DFT results

At the r²SCAN+rVV10 level, the (111) surface of KCaNb2O6 [Cmmm] (remark: perhaps lowered by a distortion) shows a surface energy of 1.44 J/m². At the r2SCAN level, the (010) surface of Zr3CSb [Cmcm] shows a surface energy of 1.45 J/m². At the r²SCAN+rVV10 level, the (11-20) surface of In2SnTe [R3m] shows a surface energy of 0.41 J/m². According to r2SCAN, the (001) surface plane of NbCoRu [Imma] has a surface energy of 2.62 J/m². At the r2SCAN level, the (001) surface of Cu5O2(AsO4)2 [P-1] shows a surface energy of 0.67 J/m². According to r²SCAN+rVV10, the (100) surface plane of HgGeSb2 [I-42d] has a surface energy of 0.55 J/m². At the r2SCAN level, the (221) surface plane of B2 TiZn shows a surface energy of 2.21 J/m². According to r2SCAN, the (010) surface plane of Lu3Ir3Ga8 [Immm] has a surface energy of 1.43 J/m².